We ran r2SCAN on ZnCd₂SSe₂ (space group No. 36) (-2.4% strain applied along the [100] axis) and found that its calculated band gap is 1.40 eV.